Within HSE06 hybrid DFT, LaPd2Ga [R-3m] is found to have an elastic stiffness constant C13 of 60.99 GPa, an elastic stiffness constant C33 of 113.2 GPa, an elastic stiffness constant C44 of 23.57 GPa, an isotropic Poisson ratio (VRH) of 0.346, a longitudinal wave speed c_L in a polycrystal of 3.908 km/s and a polycrystalline transverse sound velocity of 1.896 km/s.
HgBe2S2Se [R3m, rhombohedral] was studied in DFT (PBEsol), where its elastic stiffness constant C13 equals 44.23 GPa, its elastic stiffness constant C33 equals 188.6 GPa, its elastic stiffness constant C44 equals 28.44 GPa, its isotropic Poisson ratio (VRH) equals 0.295, its longitudinal wave speed c_L in a polycrystal equals 4.638 km/s and its polycrystalline transverse sound velocity equals 2.500 km/s.
Y2AlC (yttrium aluminum carbide) [R-3m, rhombohedral] was studied in DFT (PBEsol), where its elastic stiffness constant C13 equals 33.83 GPa, its elastic stiffness constant C33 equals 124.6 GPa, its elastic stiffness constant C44 equals 37.26 GPa, its isotropic Poisson ratio (VRH) equals 0.282, its longitudinal wave speed c_L in a polycrystal equals 5.240 km/s and its polycrystalline transverse sound velocity equals 2.890 km/s.
Within HSE06+D3(BJ), ordered In0.75Ga0.25Te [R3m, rhombohedral] is found to have an elastic stiffness constant C13 of 14.68 GPa, an elastic stiffness constant C33 of 42.08 GPa, an elastic stiffness constant C44 of 14.45 GPa and an isotropic Poisson ratio (VRH) of 0.249.
Ag2GaBS4 [I-4, tetragonal] was studied in DFT-LDA, where its elastic stiffness constant C13 equals 82.33 GPa, its elastic stiffness constant C33 equals 113.7 GPa, its elastic stiffness constant C44 equals 23.85 GPa, its isotropic Poisson ratio (VRH) equals 0.380, its longitudinal wave speed c_L in a polycrystal equals 5.120 km/s and its polycrystalline transverse sound velocity equals 2.253 km/s.
the Sc-Pd-Ag compound ScPdAg [I4mm, tetragonal] was studied in DFT (PBEsol), where its elastic stiffness constant C13 equals 93.82 GPa, its elastic stiffness constant C33 equals 179.4 GPa, its elastic stiffness constant C44 equals 54.91 GPa, its Drude ħω_p (rms average over x, y and z) equals 4.576 eV, its basal-plane Drude plasma energy ħω_p equals 4.541 eV and its intraband plasma frequency ω_p (E ∥ c) equals 4.646 eV.
Na2Mg2PSb [P4mm, tetragonal] was studied in DFT (PBEsol), where its elastic stiffness constant C13 equals 18.74 GPa, its elastic stiffness constant C33 equals 62.12 GPa, its elastic stiffness constant C44 equals 15.15 GPa, its isotropic Poisson ratio (VRH) equals 0.255, its longitudinal wave speed c_L in a polycrystal equals 4.565 km/s and its polycrystalline transverse sound velocity equals 2.618 km/s.
the Y-Ti-Ru compound YTiRu2 [P4/mmm, tetragonal] was studied in DFT (PBEsol), where its elastic stiffness constant C13 equals 109.6 GPa, its elastic stiffness constant C33 equals 270.4 GPa, its elastic stiffness constant C44 equals 53.56 GPa, its Drude ħω_p (rms average over x, y and z) equals 5.630 eV, its basal-plane Drude plasma energy ħω_p equals 5.761 eV and its intraband plasma frequency ω_p (E ∥ c) equals 5.358 eV.
Al6BP7 [R3m] was studied in DFT (PBEsol), where its elastic stiffness constant C13 equals 51.39 GPa, its elastic stiffness constant C33 equals 192.1 GPa, its elastic stiffness constant C44 equals 42.17 GPa, its isotropic Poisson ratio (VRH) equals 0.279, its Vickers hardness (empirical model) equals 7.125 GPa and its longitudinal wave speed c_L in a polycrystal equals 8.006 km/s.
Cd3MgS3Se [R3m] was studied in DFT (PBEsol), where its elastic stiffness constant C13 equals 41.14 GPa, its elastic stiffness constant C33 equals 91.01 GPa, its elastic stiffness constant C44 equals 14.67 GPa, its isotropic Poisson ratio (VRH) equals 0.366, its longitudinal wave speed c_L in a polycrystal equals 4.238 km/s and its polycrystalline transverse sound velocity equals 1.945 km/s.
ZnGeN2 [I-42d] was studied in DFT (PBEsol), where its elastic stiffness constant C13 equals 147.0 GPa, its elastic stiffness constant C33 equals 257.3 GPa, its elastic stiffness constant C44 equals 141.4 GPa, its isotropic Poisson ratio (VRH) equals 0.273, its longitudinal wave speed c_L in a polycrystal equals 7.159 km/s and its polycrystalline transverse sound velocity equals 4.000 km/s.
Within DFT (PBEsol), RbScSe2 [P-3m1] is found to have an elastic stiffness constant C13 of 21.90 GPa, an elastic stiffness constant C33 of 93.43 GPa, an elastic stiffness constant C44 of 22.98 GPa, an isotropic Poisson ratio (VRH) of 0.256, a longitudinal wave speed c_L in a polycrystal of 4.129 km/s and a polycrystalline transverse sound velocity of 2.366 km/s.
CaIn2Te4 (calcium indium telluride) [I4/m, tetragonal] was studied in DFT-LDA, where its elastic stiffness constant C13 equals 8.21 GPa, its elastic stiffness constant C33 equals 53.30 GPa, its elastic stiffness constant C44 equals 7.84 GPa, its isotropic Poisson ratio (VRH) equals 0.265, its longitudinal wave speed c_L in a polycrystal equals 2.554 km/s and its polycrystalline transverse sound velocity equals 1.444 km/s.
Within PBEsol+D3(BJ), ZnAlAsSe [R3m] is found to have an elastic stiffness constant C13 of 40.38 GPa, an elastic stiffness constant C33 of 127.9 GPa, an elastic stiffness constant C44 of 28.10 GPa, an isotropic Poisson ratio (VRH) of 0.300, a longitudinal wave speed c_L in a polycrystal of 4.974 km/s and a polycrystalline transverse sound velocity of 2.659 km/s.
the Ta-Mn-Rh compound TaMnRh2 [P4/mmm, tetragonal] was studied in HSE06 hybrid DFT (remark: doubtful: it relaxed to a cell whose proportions differ from the given one's by over 8%), where its elastic stiffness constant C13 equals 183.8 GPa, its elastic stiffness constant C33 equals 345.2 GPa, its elastic stiffness constant C44 equals 100.8 GPa, its maximum local spin moment equals 4.164 Bohr magnetons, its isotropic Poisson ratio (VRH) equals 0.310 and its longitudinal wave speed c_L in a polycrystal equals 5.294 km/s.
Within DFT (PBEsol), NaSr2SbO [P4/mmm] is found to have an elastic stiffness constant C13 of 23.73 GPa, an elastic stiffness constant C33 of 90.11 GPa, an elastic stiffness constant C44 of 38.95 GPa, an isotropic Poisson ratio (VRH) of 0.194, a longitudinal wave speed c_L in a polycrystal of 4.653 km/s and a polycrystalline transverse sound velocity of 2.868 km/s.